Simulation summary

We ran r²SCAN+D3(BJ) on ordered HfSnS3.5Te0.5 (No. 8) and found that its avg. distance from Sn to its 6 NNs is 2.611 angstrom.
When LaLuK2F8 (P4/mmm) (1 + 1 superlattice) is calculated with SevenNet-l3i5 (machine-learned potential), the c44 is 19.96 GPa, the polycrystalline Poisson's ratio ν (Hill average) is 0.289, the vL (polycrystal) is 4.625 km s⁻¹, the transverse sound velocity vt of the polycrystalline aggregate is 2.519 km s⁻¹ and the elastic-constant Debye temperature TD is 330.1 K.